Calculated properties

crystal  space group  system  functional  remark  result
NbMoAs4(100)  C2/m  thickness t = 4.2 Å  r²SCAN+rVV10  -  average DOS within approximately ±0.2 eV of the Fermi level 1.014 states/eV per atom
Ag4TiS4(100)  I-42m  thickness t = 11.8 Å  PBEsol  -  CBM depth below vacuum 4.80 eV
Hf3Zr2N5  R-3m  -  revPBE  doubtful: it includes the strain energy of another functional's geometry  formation energy -1.76 eV per atom
ordered Sc0.6In0.4N  R-3m  Al on the In site (Al_{In}), substituted fraction x = 1/6  PBE0  -  calculated largest gap near E_F 3.038 eV; calculated gap between the highest occupied and lowest unoccupied levels 3.038 eV
InGa2Al3As2P4  P1  neutral antisite In on the Al sublattice (In_{Al}) (site 3 of 3), calculated in a cell of 36 atoms  WC  -  calculated largest gap near E_F 1.291 eV; calculated gap between the highest occupied and lowest unoccupied levels 1.291 eV
NbMo  Cmmm  -  LDA  -  average DOS within approximately ±0.2 eV of the Fermi level 0.675 states/eV per atom
Be4Se3S  P-43m  -  r2SCAN  -  lattice parameter along the a axis 5.089 Å
PbCdTe2  R-3m  -  PBE  doubtful  average DOS within approximately ±0.4 eV of the Fermi level 0.152 states/eV per atom
SiGe  P1  P substituting for Ge (site 6 of 6), 1 in 24  PET-MAD-S 1.6 (machine-learned potential)  -  substitution energy 0.10 eV
PbSnI6  R3  -  MACE-MPA-0+D3(BJ) (machine-learned potential)  -  elastic stiffness constant C44 4.35 GPa; isotropic Poisson ratio (VRH) 0.327
Ta2NbWC4  P3m1  neutral missing Ta atom (V_{Ta}) (site 1 of 2), 32-atom supercell, referenced to the pure elements  MACE-MPA-0 (machine-learned potential)  -  defect formation energy 3.83 eV
Sb2Te3  Pnma  2D slab, 1L nanosheet  HSE06@PBE  -  calculated smallest valence-to-conduction band gap at the same k-point 1.212 eV
LiNbO3-type InFeO3  -  Cd on the Fe site (Cd_{Fe}), x_Cd = 25%  AM05  not the ground state  average DOS within approximately ±0.4 eV of the Fermi level 0.356 states/eV per atom; spin polarisation near the Fermi level -74.79 %; total magnetization of the cell 12 Bohr magnetons; maximum spin magnetic moment on a single atom 3.947 Bohr magnetons
ordered PbSnSe0.5S1.5  Fmm2  -  PET-OMAD-S (machine-learned potential)  -  volume per atom 25.5 A^3/atom
CoCu  P4/mmm  -  PBEsol  -  calculated band-gap energy 0.00 eV
WMoC2  Pmm2  neutral W vacancy, 32-atom cell  r2SCAN  -  average DOS within approximately ±0.4 eV of the Fermi level 0.282 states/eV per atom